Simulation summary

Q: What does r²SCAN give for palladium(II) selenide (PdSe) (R-3m, no. 166)?
A: The D_calc is 7.75 g/cm^3, the E_hull (compound itself excluded from the hull) is 151 meV per atom, the energy of cohesion is 3.55 eV per atom and the total density of states (TDOS) at E_F is 0.54 per eV per atom.
Measurements on PdSe (P42/m) find a density of 7.8 g/cm³.

Task: estimate the r²SCAN result for Hf2Al2Ca3SiO12 (I-42d, no. 122).
Answer: D_calc 5.20 g/cm^3, E_hull (compound itself excluded from the hull) -17 meV per atom and energy of cohesion 6.75 eV per atom

Q: What does r2SCAN+rVV10 give for PtZn3 (I4/mmm)?
A: The D_calc is 11.81 g/cm^3, the E_hull (compound itself excluded from the hull) is -15 meV per atom, the energy of cohesion is 3.23 eV per atom and the total density of states (TDOS) at E_F is 0.21 per eV per atom.

Task: estimate the r²SCAN result for yttrium(III) telluride (Y2Te3) (R-3m, no. 166).
Answer: D_calc 5.18 g/cm^3, E_hull (compound itself excluded from the hull) 74 meV per atom and energy of cohesion 4.63 eV per atom

Q: What does r²SCAN give for cadmium zirconate (CdZrO3) (Pna21, no. 33)?
A: The D_calc is 6.61 g/cm^3 and the energy of cohesion is 5.77 eV per atom.

Q: What does r2SCAN+rVV10 give for Nb4Sb3Se4S4 (P-1, no. 2)?
A: The D_calc is 5.55 g/cm^3, the E_hull (compound itself excluded from the hull) is 50 meV per atom, the energy of cohesion is 4.78 eV per atom and the total density of states (TDOS) at E_F is 0.55 per eV per atom.

Task: estimate the r2SCAN+rVV10 result for 2H-tungsten disulfide (P63/mmc, no. 194).
Answer: D_calc 7.57 g/cm^3, E_hull (compound itself excluded from the hull) -916 meV per atom and energy of cohesion 5.77 eV per atom
As measured, it has a density of 7.5 g/cm³ (hexagonal, 298 K) and a cohesive energy of 5.78 eV per atom.

Q: What does r²SCAN give for AlMo2B2 (I-4m2, no. 119)?
A: The D_calc is 7.22 g/cm^3, the E_hull (compound itself excluded from the hull) is 20 meV per atom, the energy of cohesion is 5.92 eV per atom and the total density of states (TDOS) at E_F is 0.32 per eV per atom.

Task: estimate the r2SCAN+U result for nickel chromite (NiCr2O4) (Imma, no. 74).
Answer: D_calc 5.21 g/cm^3 and E_hull (compound itself excluded from the hull) 22 meV per atom
Experiment gives NiCr2O4 (spinel, Fd-3m) a density of 5.27 g/cm³.

Q: What does r²SCAN give for Co6HfScB4 (Pmmm, no. 47)?
A: The D_calc is 8.55 g/cm^3, the E_hull (compound itself excluded from the hull) is 34 meV per atom, the energy of cohesion is 5.76 eV per atom and the total density of states (TDOS) at E_F is 0.37 per eV per atom.

Task: estimate the r²SCAN result for Sn2Pt4La7 (I4cm, no. 108).
Answer: D_calc 8.89 g/cm^3, energy of cohesion 5.42 eV per atom and total density of states (TDOS) at E_F 0.735 per eV per atom

Task: estimate the r2SCAN+rVV10 result for Zr4Sb3 (I-43d, no. 220).
Answer: D_calc 7.60 g/cm^3, E_hull (compound itself excluded from the hull) 44 meV per atom, energy of cohesion 5.43 eV per atom and total density of states (TDOS) at E_F 0.71 per eV per atom

Task: estimate the r²SCAN result for In8Rh8RuNi7Mg8 (I-4m2, no. 119).
Answer: D_calc 8.44 g/cm^3, E_hull (compound itself excluded from the hull) 19 meV per atom, energy of cohesion 3.98 eV per atom and total density of states (TDOS) at E_F 0.33 per eV per atom

Q: What does r2SCAN+U give for TiMnO4 (P21212, no. 18)?
A: The D_calc is 4.76 g/cm^3 and the E_hull (compound itself excluded from the hull) is 39 meV per atom.

Q: What does r²SCAN give for rocksaline WMgN2?
A: The D_calc is 10.13 g/cm^3, the E_hull (compound itself excluded from the hull) is -198 meV per atom and the energy of cohesion is 5.89 eV per atom.

Task: estimate the r²SCAN result for SrLa2Ga2O7 (Ama2).
Answer: D_calc 6.72 g/cm^3, E_hull (compound itself excluded from the hull) 17 meV per atom and energy of cohesion 5.91 eV per atom